| formula | space group | method | result |
|---|---|---|---|
| PbY2Si2Se8 | Cc | r2SCAN+rVV10 | lowest optical vibration at Γ 35 cm⁻¹; top vibration frequency 455 cm⁻¹ |
| tephroite (dimanganese silicate) | - | r2SCAN+U | lowest optical vibration at Γ 51 cm⁻¹ |
| Li5Ni5Sn2O12 | C2 | r2SCAN+U | lowest optical vibration at Γ 92 cm⁻¹ |
| Ag2CdSiTe3Se | Cm | r2SCAN+rVV10 | lowest optical vibration at Γ 25 cm⁻¹; highest vibration at Γ, with the longitudinal shift 390 cm⁻¹; polar coupling factor 1/ε∞ − 1/ε0 0.0261 |
| Ca11Fe2N10 | Cm | DFT-r2SCAN | lowest optical vibration at Γ 49 cm⁻¹ |
| EuLu2O4 | Pnma | DFT-r2SCAN | lowest optical vibration at Γ 55 cm⁻¹ |
| MgHg3Te4 | P-43m | r2SCAN+rVV10 | lowest optical vibration at Γ 11 cm⁻¹; highest vibration at Γ, with the longitudinal shift 257 cm⁻¹; mean frequency of the polar vibrations 44 cm⁻¹ |
| wolframite-type manganese(II) molybdate | P2/c | r2SCAN+U+rVV10 | lowest optical vibration at Γ 105 cm⁻¹ |
| BaAg2SiS4 | I222 | r2SCAN+rVV10 | lowest optical vibration at Γ 23 cm⁻¹; highest vibration at Γ, with the longitudinal shift 542 cm⁻¹; largest principal static permittivity 11.8 |
| CdS2O3·2H2O | P2_1/c | r2SCAN+D4 | lowest optical vibration at Γ 28 cm⁻¹; highest vibration at Γ, with the longitudinal shift 3660 cm⁻¹; static permittivity across the layers 6.70 |
| Cd5OS4 | Cmc2_1 | r2SCAN+rVV10 | lowest optical vibration at Γ 39 cm⁻¹; highest vibration at Γ, with the longitudinal shift 437 cm⁻¹; mean frequency of the polar vibrations 245 cm⁻¹ |
| FeVMoO7 | P-1 | r2SCAN+U | lowest optical vibration at Γ 53 cm⁻¹ |